First-principles data

Within PET-OMat-S (machine-learned potential), a Si dopant on a Ge site (site 1 of 2) in YGe₂NbO₈ in I-4 (sublattice concentration 1/4) is found to have a ΔE_sub of -2.83 eV.